{"compound": "rhombohedral Hf2VS6", "space_group": "R-3, No. 148", "method": "r²SCAN+D3(BJ)", "volume per atom [Å³ per atom]": 20.7}
{"compound": "monoclinic NaCa2NTe", "space_group": "C2/m, No. 12", "method": "PBEsol", "remark": "doubtful: it relaxed to a cell whose proportions differ from the given one's by over 8%", "volume per atom [Å³ per atom]": 21.7}